Crystal; Space group; Case; Method; Remark; S at carrier concentration 1e+18 cm⁻³ and T = 900 K [μV/K]; S at carrier concentration 1e+19 cm⁻³ and T = 900 K [μV/K]; S at carrier concentration 1e+20 cm⁻³ and T = 900 K [μV/K]; S at carrier concentration 1e+21 cm⁻³ and T = 900 K [μV/K]
Pb2SiO4; P-1; negative charge carriers (e⁻); HSE06 + spin-orbit coupling; -; -720; -522; -325; -135
Ta3Ga2; P4/mbm; free holes; r2SCAN + spin-orbit coupling; The undoped crystal's own electrons and holes change the coefficient by 10 μV/K or more up to 10²¹ per cm³ at 300 K, up to 10²¹ at 600 K and up to 10²¹ at 900 K, and the second set's often at heavier doping and lower temperature too. Those values hang on the overlap, and on giving electrons and holes the same relaxation time. HSE06 gives these bands no gap; 24; 24; 24; 22
beta-Ag2Se; -; free holes; r2SCAN + spin-orbit coupling; The undoped crystal's own electrons and holes change the coefficient by 10 μV/K or more up to 10²⁰ per cm³ at 300 K, up to 10²⁰ at 600 K and up to 10²¹ at 900 K, and the second set's often at heavier doping and lower temperature too. Those values, of which some even have their sign reversed, hang on the overlap, and on giving electrons and holes the same relaxation time. r2SCAN can close a real gap. HSE06 gives these bands no gap; -37; -31; 32; 149
Ba4SrTe5; R-3m; free holes; r2SCAN + spin-orbit coupling; -; 626; 429; 239; 111